DFT results

compound, space group, system, method, remark, defect formation energy [eV]
monoclinic Y₂TaNbO₈, C2, "neutral vacant O site (Va_O) (site 3 of 4), 24-atom supercell, elemental reference states", GGA-PBE, -, 6.25
monoclinic In₂GaAlP₄, Cm, "neutral P antisite on the Ga site (P_Ga) (site 1 of 2), 32-atom supercell, elemental reference states", MACE-MPA-0 (machine-learned potential), -, 2.04
cubic YB₆, Pm3̄m, "neutral interstitial B (Bᵢ), Y-rich environment, 28 atoms per supercell", r²SCAN, -, 4.38
rhombohedral B₂AsSb, R3m, "neutral vacant As site (Va_As), 28-atom supercell, elemental reference states", revPBE, doubtful: it includes the strain energy of another functional's geometry, 5.31
rock salt BaSe, Fm3̄m, "neutral H at an interstitial site (Hᵢ), Se-rich environment, 32 atoms per supercell", GGA-PBEsol, -, 1.55
cubic perovskite SrHfO₃, -, "neutral vacant Hf site (Va_Hf), 40-atom supercell, elemental reference states", LDA, doubtful: it includes the strain energy of another functional's geometry, 17.61
rhombohedral SnGeSi₄N₈, R3m, "neutral vacant N site (Va_N) (next to 1 Ge and 3 Si), 28-atom supercell, elemental reference states", r²SCAN+rVV10, doubtful: it includes the strain energy of another functional's geometry, 4.10
A15 Nb₃Ir, -, "neutral C at an interstitial site (Cᵢ), Nb-rich environment, 32 atoms per supercell", PET-OMAD-S (machine-learned potential), -, 1.62
CuAl2-type CrSb₂, I4/mcm, "neutral Li at an interstitial site (Liᵢ), Cr-rich environment, 24 atoms per supercell", GGA-PBEsol, -, 1.76
monoclinic Rb₂Li₂SeS, P2₁/m, "neutral vacant S site (Va_S), 24-atom supercell, elemental reference states", PBE+D3, doubtful: it includes the strain energy of another functional's geometry, 5.00
tetragonal AlBAs₂, P4̄m2, "neutral vacant B site (Va_B), 32-atom supercell, elemental reference states", PBE+D3(BJ), doubtful: it includes the strain energy of another functional's geometry, 1.21
tetragonal Hf₂SnSiO₈, I4̄m2, "neutral vacant Hf site (Va_Hf) (8-fold site), 24-atom supercell, elemental reference states", LDA, -, 18.72
tetragonal MnFePd₃Ni₃, P4̄m2, "neutral vacant Mn site (Va_Mn), 32-atom supercell, elemental reference states", SevenNet-0 (machine-learned potential), -, 1.04
tetragonal Pt₂CuAl, P4/mmm, "neutral Al antisite on the Cu site (Al_Cu), 32-atom supercell, elemental reference states", GGA-PBE, -, -1.43
MoSSe, P-6m2, "neutral Mo vacancy (next to 6 S), 24-atom cell, from the pure elements", PBE+D3(BJ), -, 6.83
rhombohedral SrTiNi₂Sb₂, R3m, "neutral Ni antisite on the Sb site (Ni_Sb) (4-fold site), 24-atom supercell, elemental reference states", MACE-MPA-0 (machine-learned potential), -, 2.51
CdZn5O6, P3m1, "neutral Zn vacancy (site 2 of 5), 36-atom cell, from the pure elements", MACE-MPA-0 (machine-learned potential), -, 4.48
CdZn3Te4, P3m1, "neutral Cd interstitial, 32-atom cell, from the pure elements", GGA-PBE, doubtful: it includes the strain energy of another functional's geometry, 2.09
cinnabar-type HgTe, -, "neutral interstitial Hg (Hgᵢ), +2.25% biaxial (0001) strain, 24-atom supercell, Te-rich conditions", PBE+D3, doubtful: it includes the strain energy of another functional's geometry, 1.81
Ta3SiC4, P-43m, "neutral Si vacancy, 32-atom cell, from the pure elements", SevenNet-0 (machine-learned potential), -, 4.47
trigonal Hg₃STe₂, P3m1, "neutral Hg antisite on the S site (Hg_S), 24-atom supercell, elemental reference states", r²SCAN, doubtful, 1.20
HfZrO4, P-4m2, "neutral Zr interstitial, 24-atom cell, from the pure elements", GGA-PBEsol, -, 3.16
monoclinic Hf₂TaNbC₄, C2/m, "neutral vacant C site (Va_C) (site 4 of 4), 32-atom supercell, elemental reference states", GGA-PBE, doubtful: it relaxed to a cell whose proportions differ from the given one's by over 8%, 1.14
θ-Al2O3, C2/m, "neutral O vacancy (site 1 of 3), 30-atom cell, O-rich", MACE-MPA-0 (machine-learned potential), -, 7.46
BaTiS3, Pm, "neutral Ti interstitial, 30-atom cell, from the pure elements", SevenNet-l3i5+D3(BJ) (machine-learned potential), doubtful, -0.64
Li16Nb2N8O, R-3, "neutral Li interstitial, 27-atom cell, from the pure elements", MACE-MPA-0 (machine-learned potential), -, 1.04
Ge2Si5, P1, "neutral Si vacancy (site 4 of 10), 28-atom cell, Ge-rich", GGA-PBEsol, -, 2.74
trigonal WMoSSe₃, P3m1, "neutral Mo antisite on the S site (Mo_S), 24-atom supercell, elemental reference states", SevenNet-0 (machine-learned potential), doubtful: it includes the strain energy of another functional's geometry, 4.09
trigonal HfZr₂N₃, P3̄m1, "neutral vacant N site (Va_N) (next to 3 Hf and 3 Zr), 24-atom supercell, elemental reference states", GGA-PBEsol, -, 3.58
orthorhombic W₃MoGeSi₇, Pmm2, "neutral vacant Si site (Va_Si) (site 4 of 5), 24-atom supercell, elemental reference states", PET-OMat-S (machine-learned potential), -, 2.31
tetragonal Hf₃TiO₈, I4̄2m, "neutral Ti antisite on the Hf site (Ti_Hf) (8-fold site), 24-atom supercell, elemental reference states", RPBE, doubtful: it includes the strain energy of another functional's geometry, 1.98
tetragonal HgInAlTe₄, I4̄, "neutral Te antisite on the In site (Te_In), 35-atom supercell, elemental reference states", SevenNet-0+D3(BJ) (machine-learned potential), -, 1.18